DFT results

The Ti_Al defect in ordered AlSb₀.₅As₀.₅ in P4̄m2 (ordered alloy) was studied in r2SCAN+rVV10, where its distance from the Ti atom to its nearest neighbour, As (charge +1) equals 2.50 Å, its displacement of the Ti atom from the lattice site (charge +1) equals 0.13 Å, its distance from the Ti atom to its nearest neighbour, As (charge 0) equals 2.53 Å, its displacement of the Ti atom from the lattice site (charge 0) equals 0.23 Å, its distance from the Ti atom to its nearest neighbour, As (charge -1) equals 2.57 Å and its displacement of the Ti atom from the lattice site (charge -1) equals 0.14 Å.